## Mg2AuGe in P4/mmm
DFT-r2SCAN results
Au 5d electron count per atom (filled states): 9.8
centroid of the occupied Au 5d PDOS (E_F = 0): -5.25 eV
Ge 4s electron count per atom (filled states): 1.8
centroid of the occupied Ge 4s PDOS (E_F = 0): -8.17 eV
Ge 4p electron count per atom (filled states): 3.5
centroid of the occupied Ge 4p PDOS (E_F = 0): -2.97 eV

## GdPtSn in P-62m
DFT-r2SCAN results
size of the spin moment per gadolinium atom with spin-orbit interaction included: 7.05 μ_B
net spin magnetic moment including spin–orbit interaction: 7.19 μB per formula unit